Calculations on Ba1 Pt1 Si2 in Pmmn with revTPSS yield a formation energy of -0.77 eV per atom.
With DFT (r2SCAN), we obtain for As1 Cu1 Te1 in Pnma a formation energy of -0.07 eV per atom.
With DFT (r2SCAN), we obtain for langasite-type Sr3Al3TaSi2O14 a formation energy of -3.33 eV per atom.
With DFT (r2SCAN), we obtain for Rb2ZnGeTe4 in I-42m a formation energy of -0.73 eV per atom.